Calculations on Zn6SeSTe4 (C222) with HSE06@PBE yield a computed band gap of 1.90 eV.